Calculated properties

Within HSE, the Sc–Si complex (Sc_Hf–Si_Hf) in ordered Hf0.5Zr0.5O2 [Pc] (polar orthorhombic phase, Hf and Zr in alternate (001) planes, charge 0, spin 1/2, about C1 symmetry, nucleus: Zr with 7 O at 2.01 to 2.50 Å, 2.5 Å from the atom with the most spin) (remark: a lower, rearranged state exists; the isotropic part is numerically unsure by about 3 MHz; the isotropic part lacks core polarization) is found to have an isotropic ⁹¹Zr HFCC of 2.40 MHz.
F on O's site next to Y on Zr's site in monoclinic ZrO2 [P21/c] (charge +1, spin 1/2, on the O site with 3 Zr at a mean 2.09 Å, about C1 symmetry, nucleus: Zr with 7 O at 2.06 to 2.27 Å, 4.3 Å from the atom with the most spin) was studied in r2SCAN on HSE06 geometries (remark: the isotropic part is numerically unsure by about 3 MHz; the isotropic part lacks core polarization; in a test radical the isotropic part was over 25% off the all-electron value), where its isotropic ⁹¹Zr HFCC equals -1.55 MHz.